r2SCAN with HSE06 band edges predicts that the a-Al2O3/crystalline Nb3ScN4 interface, with 2 O/nm² at the interface (remark: a learned potential made the glass; doubtful) has a Schottky barrier height for holes of 3.868 eV.

r2SCAN+rVV10 gives a film of cubic VN(100) on cubic MgSe2(100) (remark: this method failed a lab check: work of separation) a work of separation of 0.73 J/m^2.

r2SCAN with HSE06 band edges predicts that 3C-SiC(001) contacted by NiGa (remark: this method failed its lab check) has a Schottky barrier height for electrons of 0.91 eV and a Schottky barrier height for holes of 1.31 eV.

r2SCAN predicts that Au(001)/GaAs(001) interface with Al on the Ga site (areal density 0.78 × 10¹⁴ cm⁻²) (remark: an idealized interface; this method failed its lab check on Si and Ge) has an energy of segregation to the interface from within GaAs of -0.14 eV and an n-type SBH modulation by the interfacial dopant, relative to the undoped contact of 0.01 eV.

HSE06 with r2SCAN's spin-orbit shift predicts that a Sb2Te2Se/PtSTe heterobilayer has a calculated bandgap of PtSTe of 1.230 eV and a calculated bandgap of Sb2Te2Se of 0.762 eV.

r2SCAN predicts that ZnO(10-10) contacted by Nb3Ga2 has an areal energy density of the interface of 1.25 J/m^2.

r2SCAN gives the a-HfO2/crystalline Nb3TaN4 interface (remark: a learned potential made the glass; this method failed its lab check) an effective workfunction Φ_eff of 3.540 eV.

r2SCAN+rVV10 with HSE06 band edges gives orthorhombic ZnO2H2(001) covered by tetragonal Ag4SiO4(110) a valence band offset ΔE_v (positive if lower in ZnO2H2) of 1.86 eV and a conduction band offset ΔE_c (positive if lower in ZnO2H2) of -1.27 eV.

r2SCAN+rVV10 predicts that a film of tetragonal ZnSiAs2(110) on trigonal CaMg2Bi2(0001) has a work of separation of 0.77 J/m^2, a minimum interfacial distance of 2.52 Å and a dipole potential step across the interface of 1.41 eV.

r2SCAN+rVV10 gives a film of cubic NdS(100) on tetragonal AgGaS2(101) a minimum interfacial distance of 2.85 Å and a dipole potential step across the interface of -2.70 eV.

r2SCAN+rVV10 with dielectric-dependent hybrid r2SCAN band edges predicts that tetragonal ZnSnP2(100) covered by cubic GaP(100), lattice match 3 (remark: not checked against measurements) has a valence band offset ΔE_v (positive if lower in ZnSnP2) of -0.23 eV and a conduction band offset ΔE_c (positive if lower in ZnSnP2) of 0.29 eV.

r2SCAN+rVV10 gives a film of cubic InAs(110) on tetragonal AlInAs2(100) [zincblende (110)] a work of separation of 1.64 J/m^2, a minimum distance across the interface of 2.45 Å and a potential energy step across the interfacial dipole layer of -0.19 eV.

r2SCAN with HSE06 band edges gives ErSb on Ge(111) (remark: this method failed its lab check; 4f levels left out) a Schottky barrier height for electrons of 0.59 eV and a Schottky barrier height for holes of 0.06 eV.

r2SCAN gives largely disordered NiTa on amorphous HfO2 (remark: a learned potential made the glass; this method failed its lab check) an effective workfunction Φ_eff of 4.106 eV.

r2SCAN+rVV10 with HSE06 band edges predicts that I4/mmm WSi2(101) on Pnma LaYO3(001) (remark: this method failed a lab check: a barrier's change between two metals on one substrate) has a Schottky barrier height for electrons of 2.74 eV and a Schottky barrier height for holes of 3.62 eV.

HSE06+SOC gives the interface of Mg0.9375Cd0.0625S with AlSb0.25P0.75, pseudomorphic on Ge(110) (remark: this method failed a lab check: barrier for electrons) a conduction band offset ΔE_c (positive if lower in Mg0.9375Cd0.0625S) of -0.305 eV.